Q: What does DFT-PBEsol give for In4N2PAs in P3m1?
A: The lowest zone-center optical phonon frequency (negative if imaginary) is 31.96 cm-1.